DFT results

Crystal, Space group, Case, Method, Calculated band gap [eV]
orthorhombic ordered Sc0.5Ga0.5N, #59, on the lattice of ScInN2, GGA-PBE, 1.17